transition-state theory on HSE06-D3(BJ)//r²SCAN+rVV10 run on OH-terminated amorphous SiO₂ (4.1 OH nm⁻²), MoO2Cl2 adsorbed on a full inhibitor layer of bis(dimethylamino)dimethylsilane (bound by SiMe2(NMe2)2 + H* → SiC4H12N* + C2H7N; 2.1 per nm²), less one molecule per cell,, 1.45 nm² cell (remark: not checked against measurements; a better pose may have been missed; one patch of a glass that a learned potential made; the reference layer relaxed to a lower form; the slab has a lower form; with estimated vibrations) finished: Arrhenius E_des for intact molecular desorption at 400 °C = 0.70 eV, log10 of the molecular desorption rate constant in s⁻¹ at 250 °C = 11.2, log10 of the molecular desorption rate constant in s⁻¹ at 400 °C = 12.7
DFT (r2SCAN) run on amorphous indium gallium zinc oxide with an atomic ratio of In:Ga:Zn = 1:2:1, O atom (bonded to 1 In, 1 Ga and 1 Zn at 1.81 to 2.12 Å), defect-free, quenched sample 1 (remark: such values missed their lab check; a learned potential made the glass) finished: ¹⁷O quadrupole coupling C_Q (eQV_zz/h) = 5.14 MHz, asymmetry parameter of the nuclear quadrupole interaction = 0.48
rev-vdW-DF2 run on CH₃C(C)OH* dissociation to CH₃C(C)O* + H* at the (111) surface of rhodium (remark: not checked against measurements) finished: reaction energy relative to isolated adsorbed species, without coadsorbate interactions = 0.07 eV
rev-vdW-DF2 run on H2O adsorbed on bare tetragonal W2N(001), of the β-Mo2N type, coverage 0.68 per nm², intact (remark: the surface is metastable, as it has a lower form) finished: shortest bond from adsorbate O to surface W = 2.25 Å